Calculated properties

| compound | symmetry | case | method | remark | result | lab value |
|---|---|---|---|---|---|---|
| CrB-type manganese monoboride | - | - | r2SCAN | - | calculated energy band gap 0.00 eV | MnB (Pnma): band gap 0 eV (a metal, no gap) |
| Ni4PtRh5 | P3m1 | -3.6% uniaxial strain along [0001], other dimensions held | HSE12 | doubtful: the cells may be in different spin or electronic states, so their differences needn't come from the stated change | D(E) averaged from about 0.2 eV below to about 0.2 eV above EF 0.304 states/eV per atom; degree of spin polarisation around EF -13.92 %; maximum local spin moment 1.504 μB | - |